* Ba2PtCuSb2 [P-6m2], Sn substituting for Sb (next to 3 Pt), 1 in 8: DFT-HSE06 D(E) averaged from about 0.4 eV below to about 0.4 eV above E_F 0.304 states/eV per atom
* Ni7As2Te [#139], zinc substituting for nickel (12-fold site), 14.3% Zn: LDA+SOC D(E) averaged from about 0.4 eV below to about 0.4 eV above E_F 0.721 states/eV per atom
* ZrHf3Se7Te [#156], chlorine substituting for selenium (site 5 of 7), 1 in 21: r2SCAN+D3(BJ) D(E) averaged from about 0.4 eV below to about 0.4 eV above E_F 0.248 states/eV per atom
* Al3ZnAg4Sr2 [#115], germanium substituting for aluminum (4-fold site), 1 in 12: DFT-r2SCAN D(E) averaged from about 0.4 eV below to about 0.4 eV above E_F 0.481 states/eV per atom
* SnPt9Mn2 [#123], titanium substituting for manganese, 1 in 4: DFT-r2SCAN D(E) averaged from about 0.4 eV below to about 0.4 eV above E_F 0.611 states/eV per atom, spin polarisation near the Fermi level 14.84 %, total magnetic moment per cell 14.81 μB, largest atomic spin magnetic moment 4.234 μB
* Ti5Se4 [I4/m]: DFT (LDA) D(E) averaged from about 0.4 eV below to about 0.4 eV above E_F 0.791 states/eV per atom
* Cu4AgCo2 [#160]: DFT-PBEsol D(E) averaged from about 0.4 eV below to about 0.4 eV above E_F 0.732 states/eV per atom, spin polarisation near the Fermi level -55.64 %, largest atomic spin magnetic moment 1.644 μB
* TaNb2WS8 [Imm2]: GFN1-xTB (tight binding) D(E) averaged from about 0.4 eV below to about 0.4 eV above E_F 0.700 states/eV per atom
* Ir7Fe [#139], platinum substituting for iron, 1 in 4: rMS-RPBEl D(E) averaged from about 0.4 eV below to about 0.4 eV above E_F 0.912 states/eV per atom, spin polarisation near the Fermi level 3.44 %, largest atomic spin magnetic moment 3.135 μB
* Pd4La2As3P [#115]: AM05 D(E) averaged from about 0.4 eV below to about 0.4 eV above E_F 0.379 states/eV per atom
* Ba2F5 [#72], selenium substituting for fluorine (site 2 of 3), 1 in 20: DFT-r2SCAN (remark: doubtful: the average over energy may be far from the value at the Fermi level itself, and can even change the other way) D(E) averaged from about 0.4 eV below to about 0.4 eV above E_F 0.101 states/eV per atom
* CrNb2 [#139], neutral antisite niobium on the chromium sublattice, 27-atom cell: SOGGA D(E) averaged from about 0.4 eV below to about 0.4 eV above E_F 1.125 states/eV per atom